DFT results

diamond cubic Si in Fd-3m, B on Si's site next to interstitial Co, charge 0, spin 1, about C3v symmetry, nucleus: Si with 4 Si at 2.36 to 2.39 Å and 1 Co at 2.79 Å, 2.79 Å from the atom with the most spin, mean of 3 alike; PBEsol on HSE06 geometries (remark: the isotropic part lacks core polarization); ²⁹Si isotropic hyperfine coupling constant: -11.2 MHz; silicon-29 dipolar hyperfine coupling constant (A∥ − A_iso)/2: -1.78 MHz